DFT results

compound, symmetry, functional, result
Y-Zn-Ga compound Y2Zn6Ga, P-3m1, DFT-PBEsol, average DOS within approximately ±0.2 eV of the Fermi level 0.571 states/eV per atom
ZrCo2As2, I4/mmm, DFT (r2SCAN), average DOS within approximately ±0.2 eV of the Fermi level 0.369 states/eV per atom; electron spin polarization in an energy window around E_F -13.45 %; highest spin moment of any atom 0.776 μB